Calculated properties

step in which adsorbed cyclo[CH2CH2CH2CH2CH2CH2CH2CH2] gives up H to the Al/Cu-terminated η2-CuAl(001) surface (axes b < c < a), leaving cyclo[CH2CH2CH2CH2CH2CH2CH2CH]* | RPBE//rev-vdW-DF2 (remark: not checked against measurements) | reaction energy relative to isolated adsorbed species, without coadsorbate interactions: 0.21 eV
Ga1 N1, (Ge_Ga + N_i) complex, charge state +1, C1 symmetry, close to Cs | DFT-r2SCAN | N–N bond length at the defect: 1.339 Å | total magnetic moment (spin contribution): 1 Bohr magnetons
freestanding 1T-PtSe2 monolayer with one Y adatom | dielectric-dependent range-separated hybrid r²SCAN (remark: the same atoms are lower as another defect; such values missed their lab check) | (+/0) thermodynamic transition level above the valence band edge: 0.93 eV | (+/0) thermodynamic transition level below the conduction band edge: 1.55 eV | ε(+1/0) vs. vacuum: -5.52 eV | (0/−) thermodynamic transition level above the valence band edge: 1.49 eV | (0/−) thermodynamic transition level below the conduction band edge: 0.99 eV | ε(0/-1) vs. vacuum: -4.96 eV
amorphous In-Ga-Zn oxide (In:Ga:Zn = 3:2:1), In atom (bonded to 5 O; to 6 O without the defect; 3.45 Å from the defect) at an O vacancy with one H 6.8 Å away (charge +1; as H on metal; the missing O was bonded to 2 In, 1 Ga and 1 Zn; the metals nearest to the vacant site are Zn at 1.9 Å, In at 1.9 Å, Ga at 2.3 Å, In at 2.5 Å and In at 3.4 Å) | DFT-r2SCAN (remark: such values missed their lab check, which had only other elements; a learned potential made the glass; includes a lasting rearrangement of the glass) | ¹¹⁵In nuclear quadrupole coupling constant (C_Q): 134 MHz | asymmetry parameter η of the electric field gradient tensor: 0.78